Simulation summary

Ni5AlGe in P4/mmm, tetragonal
functional: DFT-r2SCAN
remark: the magnetic order is undecided
net magnetization: 0.00 μB per atom

Cd(ClO4)2 in Pa-3, cubic
functional: DFT-HSE06
net magnetization: 0.00 μB per atom

V2Mo2O11 in Pmmn
functional: DFT-r2SCAN
net magnetization: 0.00 μB per atom

In31Bi29O in Cm
functional: DFT-r2SCAN
net magnetization: 0.00 μB per atom

SnSi9 in P21
functional: DFT-r2SCAN
net magnetization: 0.00 μB per atom

EuCu11SiO4(PO4)3 in Cm, monoclinic
functional: DFT-r2SCAN
remark: the magnetic order is undecided
net magnetization: 0.22 μB per atom

PbTiO4 in Pca2_1, orthorhombic
functional: r2SCAN+rVV10
net magnetization: 0.00 μB per atom

K3LaIrO6 in R-3c
functional: DFT-PBEsol
net magnetization: 0.00 μB per atom

CaPb2O2Br2 in C2/m, monoclinic
functional: DFT-r2SCAN
net magnetization: 0.00 μB per atom

CoAl3O6 in Ia-3, cubic
functional: DFT-HSE06
net magnetization: 0.00 μB per atom

CoGa2S4 in I-4, tetragonal
functional: r2SCAN+rVV10
net magnetization: 0.00 μB per atom

Ga2Ta3W3N9 in P31m, trigonal
functional: DFT-r2SCAN
net magnetization: 0.00 μB per atom

BaSr2Sc6Zr6Sb6S3 in Pmmn, orthorhombic
functional: DFT-r2SCAN
net magnetization: 0.00 μB per atom

La2Ir in P-3m1, trigonal
functional: DFT-r2SCAN
net magnetization: 0.00 μB per atom

Sr6As7N in P1, triclinic
functional: r2SCAN+rVV10
net magnetization: 0.00 μB per atom

Zr3Ir4 in R-3
functional: DFT-r2SCAN
net magnetization: 0.00 μB per atom